Computed values

Compound; Theory; Result
CdSTe (Te content 87.5%)/CdSeTe (Te content 81.25%) heterojunction, strained to CdTe (110); HSE06 + spin-orbit coupling; "conduction band offset of CdSe₀.₁₈₇₅Te₀.₈₁₂₅ with respect to CdS₀.₁₂₅Te₀.₈₇₅ 0.00249 eV; valence band offset of CdS₀.₁₂₅Te₀.₈₇₅ with respect to CdSe₀.₁₈₇₅Te₀.₈₁₂₅ 0.0314 eV; computed energy gap of CdS₀.₁₂₅Te₀.₈₇₅ 1.06 eV; computed energy gap of CdSe₀.₁₈₇₅Te₀.₈₁₂₅ 1.09 eV"
P63/mmc Ti2InN(0001) on Imma Zn2SnO4(101) [spinel (111)]; r²SCAN+rVV10; "shortest interatomic distance across the interface 2.02 Å; dipole potential step across the interface 0.904 eV"
fcc Cu(110) covered by oP₁₀-CrB₄(100), coincidence cell 4; r²SCAN+rVV10; shortest interatomic distance across the interface 2.07 Å
Cd(0001) on SrHfO3(001) (orthorhombic perovskite structure); r²SCAN+rVV10 with HSE06 band edges; Schottky barrier height for electrons 2.03 eV
orthorhombic BaZnF₄(010) covered by orthorhombic SrZrO₃(001); r²SCAN+rVV10; "interfacial work of separation 1.01 J/m²; shortest interatomic distance across the interface 2.42 Å; dipole potential step across the interface -0.206 eV"
Si0.78125Ge0.125Sn0.09375/Si0.46875Ge0.53125 on Si0.78125Ge0.125Sn0.09375(001); HSE06 + spin-orbit coupling; "conduction band offset of Si₀.₄₆₈₇₅Ge₀.₅₃₁₂₅ with respect to Si₀.₇₈₁₂₅Ge₀.₁₂₅Sn₀.₀₉₃₇₅ 0.161 eV; valence band offset of Si₀.₇₈₁₂₅Ge₀.₁₂₅Sn₀.₀₉₃₇₅ with respect to Si₀.₄₆₈₇₅Ge₀.₅₃₁₂₅ -0.0661 eV; computed energy gap of Si₀.₇₈₁₂₅Ge₀.₁₂₅Sn₀.₀₉₃₇₅ 0.836 eV; computed energy gap of Si₀.₄₆₈₇₅Ge₀.₅₃₁₂₅ 0.931 eV"
α-MoGe₂(101) covered by hcp Lu(101̄0); r²SCAN+rVV10; "interfacial work of separation 3.55 J/m²; shortest interatomic distance across the interface 2.76 Å; Φ(Lu) − Φ(MoGe₂) -1.16 eV"
cubic AlP(110) covered by hexagonal NbN(101̄0); r²SCAN+rVV10; "shortest interatomic distance across the interface 1.79 Å; dipole potential step across the interface 1.13 eV"